Calculated properties

HfTi5Nb2N8 (I4/mmm, no. 139) by PET-OMat-S (machine-learned potential) -> bulk modulus 272 GPa
WMoGe2Si2 (Amm2) by PET-MAD-S 1.6 (machine-learned potential) -> bulk modulus 184 GPa
Li2Nb2Se3S (P3m1) by MACE-MPA-0 (machine-learned potential) -> bulk modulus 69 GPa
SrCaAuAg (F-43m, no. 216) by DFT-PBEsol -> bulk modulus 44 GPa
Rb2Na2Cd2TeSe3 (Pm, no. 6) by DFT-PBEsol -> bulk modulus 17 GPa
Fe5CoPd2Ni2 (P4/mmm) by MACE-MPA-0 (machine-learned potential) -> bulk modulus 160 GPa
HfZrO3 (C2/m) by MACE-MPA-0 (machine-learned potential) -> bulk modulus 124 GPa
Hf3TaNi2 (Fmm2, no. 42) by DFT-PBEsol -> bulk modulus 164 GPa
Zn3Cd2HgTe6 (Cm, no. 8) by PET-OMat-S+D3(BJ) (machine-learned potential) -> bulk modulus 43 GPa
Au2Ag7PdSn2 (Cm, no. 8) by MACE-MPA-0 (machine-learned potential) -> bulk modulus 78 GPa
CoCu7Al2 (Pm, no. 6) by PET-OMat-S (machine-learned potential) -> bulk modulus 131 GPa
CoPd2Ni4 (R3m, no. 160) by SevenNet-l3i5 (machine-learned potential) -> bulk modulus 193 GPa
ScMnPt2 (I4/mmm, no. 139) by DFT-PBEsol -> bulk modulus 171 GPa
Sc2HfIn (P4/mmm, no. 123) by DFT-PBEsol -> bulk modulus 80 GPa
Ir3Rh3Pt (R-3) by DFT-PBEsol -> bulk modulus 333 GPa
Au3In2Sb (Cmcm, no. 63) by DFT-PBEsol -> bulk modulus 91 GPa